Calculated properties

According to hybrid DFT (HSE06), O at the As position (OAs) in AlAs (charge-state-specific ground-state geometry) (remark: a charge isn't stable at this strain; not checked against measurements) has a transition level above the valence band top at a hydrostatic volume change of -1.5% (+1/0) of 1.395 eV, a transition level above the valence band top at -2% biaxial strain in the (001) plane in the most favourable orientation (+1/0) of 1.277 eV, a transition level above the valence band top at +2% biaxial strain in the (001) plane in the most favourable orientation (+1/0) of 1.304 eV, a transition level above the valence band top at -1% strain under uniaxial stress along [110] in the most favourable orientation (+1/0) of 1.345 eV and a transition level above the valence band top at +1% strain under uniaxial stress along [110] in the most favourable orientation (+1/0) of 1.386 eV. According to hybrid DFT (HSE06), Li at the In position (LiIn) in InP (charge-state-specific ground-state geometry) has a transition level above the valence band top at a hydrostatic volume change of -1.5% (-1/-2) of 0.289 eV, a transition level above the valence band top at a hydrostatic volume change of +1.5% (-1/-2) of 0.329 eV, a transition level above the valence band top at +2% biaxial strain in the (001) plane in the most favourable orientation (-1/-2) of 0.219 eV, a transition level above the valence band top at -1% strain under uniaxial stress along [110] in the most favourable orientation (-1/-2) of 0.269 eV and a transition level above the valence band top at +1% strain under uniaxial stress along [110] in the most favourable orientation (-1/-2) of 0.295 eV.